DFT results

According to SevenNet-0 (machine-learned potential), Nb3MoRu2 [P4/mmm] has a G_VRH of 26.28 GPa, a polycrystalline Young's modulus (Hill) of 75.44 GPa, a single-crystal elastic constant C11 of 217.7 GPa, a single-crystal elastic constant C12 of 185.2 GPa, a single-crystal elastic constant C13 of 185.9 GPa and a single-crystal elastic constant C33 of 208.4 GPa.